Calculated properties

According to r²SCAN+rVV10, a (0 0 1)-oriented Sc2Te5O13 surface (P-1, #2) has a semi-local DFT electron affinity (EA) of 2.14 eV and an ionization energy (IE) calculated with a semilocal XC functional of 5.41 eV.

According to r²SCAN+rVV10, a (2 0 -1)-oriented Ca2Cl3F surface (C2/m, #12) has a semi-local DFT electron affinity (EA) of 2.29 eV and an ionization energy (IE) calculated with a semilocal XC functional of 7.78 eV.

At the r²SCAN+rVV10 level, a (1 1 1)-oriented strontium orthoplumbate surface (Pbam, #55) shows a semi-local DFT electron affinity (EA) of 3.01 eV and an ionization energy (IE) calculated with a semilocal XC functional of 4.87 eV.

At the r²SCAN+U+rVV10 level, a (1 0 0)-oriented manganese(II) selenate surface (Pnma, #62) (remark: about 0.9 eV more on a face of like energy; a learned potential puts a cut that couldn't be used 0.15 J/m² lower) shows a semi-local DFT electron affinity (EA) of 4.02 eV and an ionization energy (IE) calculated with a semilocal XC functional of 6.49 eV.